DFT results

| formula | space group | case | theory | remark | result |
|---|---|---|---|---|---|
| monoclinic Zn2Au2Pd5 | #12 | neutral Zn vacancy, 36-atom supercell | r2SCAN meta-GGA | - | average DOS within approximately ±0.4 eV of the Fermi level 0.539 states/eV per atom |
| Ni5Mn | - | (10-10)-oriented slab, ~7 Å slab cut parallel to the {11-20} planes of the hexagonal parent structure | HSE06 hybrid DFT | - | magnetization M 1.3 Bohr magnetons per atom |
| hexagonal InNb4SiC2 | #187 | neutral Nb antisite on the In site, 32-site supercell, all Δμ = 0 relative to the elemental phases | HSE06 hybrid DFT | doubtful: it includes the strain energy of another functional's geometry | formation energy 0.8 eV |
| (010) monoclinic GaFe5 surface | #12 | thickness t = 8.0 Å | HSE06 hybrid DFT | - | average DOS within approximately ±0.2 eV of the Fermi level 0.328 states/eV per atom; spin polarization P close to the Fermi level -31.28 %; highest spin magnetic moment among all atomic sites 3.171 Bohr magnetons |
| (010) monoclinic Fe3Si4 surface | #12 | thickness t = 7.2 Å | r2SCAN+rVV10 | - | surface energy γ 2.1 J m⁻² |
| orthorhombic Al5Ge | #65 | neutral Ge antisite on the Al site (site 1 of 3), 36-atom supercell | optB86b-vdW | - | average DOS within approximately ±0.4 eV of the Fermi level 0.399 states/eV per atom |
| V4C3 | R-3m | (10-11) surface, 5.0 Å film | GGA-PBEsol | - | average DOS within approximately ±0.2 eV of the Fermi level 0.617 states/eV per atom |
| monoclinic NbHf4S10 | #12 | Sb-for-S substitution (site 3 of 5), on 1 of 30 sublattice sites | DFT-LDA | doubtful: the cells may differ in a second way, such as a distortion that only some of them made, so their differences needn't come from the stated change | average DOS within approximately ±0.4 eV of the Fermi level 0.226 states/eV per atom |